Calculated properties

Compound; Space group; Method; Remark; Energy of mixing from Rb2PdHg2Cl8 and Rb2PdCd2Cl8 in the C2/m structure [meV/atom]
CdCl₈HgPdRb₂; Cm; mBEEF; doubtful: the cell and its end members may not have kept one structure; 2.717